[r2SCAN] hafnium titanium cobalt antimonide HfTiCo2Sb2 (space group R3m, #160), neutral vacant Co site (next to 1 Hf, 4 Sb and 3 Ti), 24-atom cell: theoretical widest DOS gap near the Fermi level E_F = 0.950 eV, theoretical occupied-unoccupied gap = 0.000 eV